Simulation summary

crystal	space group	case	method	remark	result	lab value
15R-carborundum	-	vanadium atom occupying a Si lattice site (site 5 of 5), 1 of 35 replaced	HSE06 hybrid DFT	doubtful: it includes the strain energy of another functional's geometry	substitution energy 1.8 eV	-
Sc5SiTe4(100) slab	I4/m, #87	9.1-Å-thick slab	r2SCAN meta-GGA	-	surface energy σ 0.9 J/m²	-
wolframite-type MgMoO4	P2/c	(110) surface, 10.9 Å film	r2SCAN+rVV10	-	surface energy σ 1.0 J/m²	-
Au2Ag2Sn	C2/c, #15	-	HSEsol	-	D(E) averaged from about 0.4 eV below to about 0.4 eV above EF 0.232 states/eV per atom	-
As2S5	C2/c	I substituting for S (site 2 of 3), 1 in 20	GW (G₀W₀@r2SCAN)	-	computed width of the largest electronic gap close to EF 1.208 eV; computed occupied-unoccupied gap 0.727 eV	undoped As2S5 (amorphous): optical gap = 2.2 eV (optical absorption edge)
ordered Na0.5Li0.5BaH3	P4/mmm, #123	-	r2SCAN meta-GGA	-	cell length a 4.134 Å; cell length c 8.202 Å	-
Y3Cu4Zn2(110) slab	C2/m, #12	15.5-Å-thick slab	HISS	-	work function φ 3.5 eV	-
ordered Sn0.8Ge0.2Se(110) slab	I4, #79	13.1-Å-thick slab	HSE06 hybrid DFT	-	ionization potential 4.4 eV	-